Simulation summary

α-cristobalite SiO2(101) with 4.9 single silanols per nm², etch step (*O)Si(OH)3 + HF(g) → *OH + SiF(OH)3(g) (HF breaking the last Si-O back bond; once the site has reacted with 2 H2O), 1.63 nm² cell / HSE06-D3(BJ)//r²SCAN+rVV10 / lowest unoccupied level of the slab (after the step, with any gaseous product gone, relative to vacuum): -1.34 eV
dicobalt hexacarbonyl tert-butylacetylene adsorbed on Si(111), with one CH3 on each top Si atom, adsorbed as the whole molecule, 0.87 per square nanometre / ωB97M-V//r²SCAN+rVV10 (remark: not checked against measurements) / adsorption energy (negative if bound): -0.81 eV
reaction Ru(dmbd)(CO)3* + O* → Ru(dmbd)(CO)2* + CO2* on Ru(0001), dmbd: 2,3-dimethylbutadiene / harmonic transition-state theory on RPBE//rev-vdW-DF2 (remark: a ligand is bound by another atom than usual; only an estimate, as no saddle converged) / log10 of the forward rate constant in s⁻¹ (200 °C, per site at unit coverages): -3.7 / log10 of the forward rate constant in s⁻¹ (300 °C, per site at unit coverages): -0.6 / log10 of the forward rate constant in s⁻¹ (400 °C, per site at unit coverages): 1.6
BF3 adsorbed on bare Co(0001), coverage 1.19 per nm², intact / r²SCAN+rVV10 / deformation energy of the surface: 0.00 eV / deformation energy of the adsorbate: 0.01 eV / interaction energy of the deformed adsorbate and surface: -0.31 eV / nonlocal dispersion term of the adsorption energy: -0.19 eV / zero-point energy change on adsorption: 0.00 eV / highest harmonic wavenumber of the adsorbate: 1420 cm-1
breaking of the Ge-O bond in a cluster model of GeO2, GeCl2(OH)-OGeH3, on reaction with HF2⁻ in the aqueous phase, 3 additional explicit water molecules, 1 M etchant, associative pathway, not the lowest path found / ωB97M-V/C-PCM//B3LYP-D4 (remark: this method missed its lab check) / Gibbs energy barrier at 25 °C (largest rise from the reactants or any minimum reached first): 29.7 kJ/mol
wet-etch step in which HF in water breaks the Si-N bond of the SiCN cluster model Si(NH2)3-N(CH3)SiH3, associative attack at 1 molar etchant, with 3 more water molecules included explicitly / PBE0-D3(BJ)/SMD//B3LYP-D4 (remark: this method missed its lab check; the change with temperature is unreliable; probably overstates the barrier, as another protonated group would leave first; ωB97M-V's Si-N barriers are far below those from measured etch rates) / log10 of the Eyring rate per bond in s⁻¹ (80 °C, 1 mol/L of etchant): 6.4
amorphous Si3N4 with 4.3 NH2 and 4.3 NH per nm², bis(ethylcyclopentadienyl)ruthenium adsorbed on a full inhibitor layer of butyltrihydroxysilane (bound by Si(nBu)(OH)3 + NH2* → SiC4H11O3* + NH3; 3.4 per nm²), 1.16 nm² cell / transition-state theory on optB88-vdW//r²SCAN+rVV10 (remark: not checked against measurements; one patch of a glass that a learned potential made; the slab has a lower form; with estimated vibrations) / Arrhenius activation energy of molecular desorption (250 °C): 1.13 eV / log10 of the rate constant of molecular desorption in s⁻¹ (150 °C): 4.8 / log10 of the rate constant of molecular desorption in s⁻¹ (250 °C): 7.4 / log10 of the rate constant of molecular desorption in s⁻¹ (350 °C): 9.1
substitution of Si by S at the coincidence interface formed by the Si-terminated (111) surface of CoSi2 and the (0001) surface of Ti, substituting on the most compressed Si site, one solute atom per 0.86 nm², matched at 7:12 surface cells, rotated by 10.9°, Ti strained by -2.2% and -2.2% / r2SCAN (remark: not checked against measurements; an idealized interface, with no sites tried inside the Ti; the partner has distorted; the host has moments that may be an artifact; the interface was relaxed in a higher electronic state) / segregation energy from a substitutional site in bulk CoSi2 (negative if bound): -0.50 eV
the reaction CH3C(CH2)OH* → CH3C(CH)OH* + H* on Rh(211) / RPBE//rev-vdW-DF2 / activation barrier from the adsorbed reactant: 0.36 eV / energy of the transition state relative to the gas-phase reactant: -0.34 eV
O on S's site in free-standing monolayer 1T-PtS2 / HSE06 (remark: the defect holds the carrier little better than the perfect sheet does; such values missed their lab check) / transition level above valence band (+1/0): -0.25 eV / transition level below conduction band (+1/0): 2.93 eV / transition level relative to the vacuum level (+1/0): -7.26 eV / transition level above valence band (0/-1): 2.86 eV / transition level below conduction band (0/-1): -0.17 eV / transition level relative to the vacuum level (0/-1): -4.16 eV
baddeleyite-type hafnium dioxide, Re incorporated on the Hf sublattice, total spin moment of 1 μB in the -2 charge state and 0 μB in the -3 charge state, with a metastable structure in the -2 charge state / DD-r²SCAN (remark: one charge is never the lowest (negative U); the host also self-traps holes; such values missed their lab check) / emission width at 0 K (hole capture at charge -3): 0.49 eV
polar Pca2₁ phase of Hf0.5Zr0.5O2 with 3.12 cat.% Mg and compensating vacancies on 1.56% of O sites, (111) film, 0% epitaxial strain, one Zr16Hf15MgO63 SQS supercell / r2SCAN (remark: not checked against measurements) / mean static permittivity (at fixed strain): 23.7 / static permittivity normal to the film (at fixed strain): 23.9 / mean optical permittivity: 4.80 / static permittivity along the long axis a (at fixed strain): 20.3 / static permittivity along b (at fixed strain): 25.3 / static permittivity along the polar axis c (at fixed strain): 25.4
MgO (Fm-3m), Sc on Mg's site, charge +1, no free-carrier scattering / PBEsol (partly with r²SCAN force constants) + T-matrix and Boltzmann transport (remark: the same calculation in r2SCAN missed its lab check on dopants that give free carriers; the defect's scattering is probably a little low) / lattice thermal conductivity at 300 K (1e17 defects/cm³): 54.2 W/(m K) / lattice thermal conductivity at 300 K (1e18 defects/cm³): 54.2 W/(m K) / lattice thermal conductivity at 300 K (1e19 defects/cm³): 53.5 W/(m K) / lattice thermal conductivity at 300 K (1e20 defects/cm³): 48.4 W/(m K) / lattice thermal conductivity at 300 K (1e21 defects/cm³): 32.3 W/(m K)
interstitial F at the (011) twin boundary in MnP-type NiSi, 1.51 solute atoms per nm² / r2SCAN (remark: not checked against measurements) / segregation energy from the same sort of site in bulk NiSi (negative if bound) (most stable site): -0.55 eV
aqueous conversion of [MoF3(OH)3]²⁻ (octahedral, triplet) to [MoOF3(OH)]²⁻ (trigonal bipyramidal, singlet), H₂O(l) used to balance the equation / PBE0-D3(BJ)/SMD//B3LYP-D4 with no outer waters (remark: not checked against measurements; a species may have a lower form) / standard Gibbs energy change at 25 °C: 53.8 kJ/mol
chlorine-on-oxygen substitutional defect in amorphous indium-gallium-zinc oxide (In:Ga:Zn molar ratio of 4:2:3), O site originally coordinated by three In at 2.10, 2.11 and 2.18 Å, Fermi level at the CBM, relative to ½Cl2 and ½O2 / HISS (remark: a learned potential made the glass; not checked against measurements; one site in one model; may include the glass's own relaxation) / formation energy (charge +1): 0.96 eV
clean, distorted cubic TaN(100) surface, O atom (bonded to H and C, and to Ta of the surface; donating an H bond to O) of intact adsorbed acetylacetone (enol), θ = 0.65 nm⁻² / r²SCAN+rVV10 (remark: the thin slab distorts; the surface is metastable, as it has a lower form; at best metastable, as a reacted form is lower) / bond length O-H: 0.98 Å / bond length O-C: 1.53 Å / bond length O-Ta (to the surface): 2.23 Å / hydrogen-bond length from H to its acceptor (donated to O): 1.81 Å / height above the adsorbate-free surface's top heavy atom: 1.4 Å
the gas-phase reaction Hf(NEtMe)(OMe)3 → Hf(NHMe)(OMe)3 + C2H4 / r²SCAN-D4//PBE0-D3(BJ) (remark: not checked against measurements) / activation enthalpy at 298 K (one step): 269.5 kJ/mol
4H-silicon carbide, F incorporated on the C sublattice next to the Si vacancy, hk pair with h on the C sublattice and k on the Si sublattice, net magnetic moment 1 μB when the charge is 0 and 0 μB when it is -1 / r2SCAN (remark: such values missed their lab check) / emission width at 0 K (electron capture at charge 0): 0.39 eV / emission width at 0 K (hole capture at charge -1): 0.31 eV
gaseous Ni(N2), name: (dinitrogen)nickel / CCSD(T)//ωB97X-D3(BJ) (remark: not checked against measurements) / vertical electron affinity: 0.42 eV / anion vertical detachment energy (the anion is in loosely held pieces): 1.20 eV
Si4O5N2 film on the Si(001) substrate, Si atom (bonded to 4 O at 1.59 to 1.78 Å; 1.7 Å from the defect's centre; 4.7 Å into the amorphous Si4O5N2 from the interface) at an N vacancy (charge +1; 3.7 Å into the amorphous Si4O5N2 from the interface) in a stack / PBEsol ΔSCF on HSE06 geometries (remark: atoms' shifts narrowly missed their lab check; one small model of the interface; atoms move off their sites; a final state kept from drawing electrons into an empty level; the frozen core made Si's shifts 12% too large in test molecules; includes this model's interface dipole) / core-level Si 2p binding-energy shift (relative to the mean line inside the Si without the defect): 5.38 eV / initial-state part of the Si 2p shift (relative to the mean line inside the Si without the defect): 3.32 eV / final-state (screening) part of the Si 2p shift (relative to the mean line inside the Si without the defect): 2.06 eV
Ga dangling bond (backed by three As) with Si in place of the Ga near the interface of Al2O3 on In0.5Ga0.5As(110), 0.8 Å into In0.5Ga0.5As from interface 2, the lower-side (110) In0.5Ga0.5As–Al2O3 interface / HSE06 (remark: one site in one model; shallow levels aren't counted) / stable charge with the Fermi level at the VBM of In0.5Ga0.5As: 2 e / stable charge with the Fermi level at the CBM of In0.5Ga0.5As: 0.00 e
Mo(110) (bare) versus β-phase Si3N4(0001) terminated by OH at 6.0 per nm² and NH at 6.0 per nm², initial uptake of Mo(CO)6 with no inhibitor, p_precursor = 10 Pa / transition-state theory on optB88-vdW//r²SCAN+rVV10 (no better than guessing on published processes) (remark: r2SCAN+rVV10 missed its lab check on sticking probabilities; first steps on ideal surfaces, not a film's selectivity; the slab has a lower form; this approach missed its lab check on selectivity; uptake on Mo(110) may be too high) / log10 of the uptake rate on Mo(110) over that on hydroxylated Si3N4 (150 °C): 13.9 / log10 of the uptake rate on Mo(110) over that on hydroxylated Si3N4 (250 °C): 12.0 / log10 of the uptake rate on Mo(110) over that on hydroxylated Si3N4 (350 °C): 10.7
a-InGaZnO4 (6.9 OH/nm²), aniline adsorbed, in-plane cell area 1.16 nm² / transition-state theory on ωB97M-V//r²SCAN+rVV10 (remark: not checked against measurements; one patch of a glass that a learned potential made; the slab has a lower form) / Arrhenius activation energy of molecular desorption (250 °C): 1.15 eV / log10 of the rate constant of molecular desorption in s⁻¹ (150 °C): 4.7 / log10 of the rate constant of molecular desorption in s⁻¹ (250 °C): 7.3 / log10 of the rate constant of molecular desorption in s⁻¹ (350 °C): 9.1 / log10 of the rate constant of molecular desorption in s⁻¹ (450 °C): 10.4